Calculated properties

Nb2Mo2SeS5 (Pm) / r2SCAN / formation energy from the elements: -1.01 eV atom⁻¹
TiGeSi (Fdd2) / PBEsol / formation energy from the elements: -0.57 eV atom⁻¹
CdHgAsI (R3m) / MACE-MPA-0 (machine-learned potential) / formation energy from the elements: -0.23 eV atom⁻¹
HfZrN2 (P3m1) / WC (remark: doubtful: it includes the strain energy of another functional's geometry) / formation energy from the elements: -1.93 eV atom⁻¹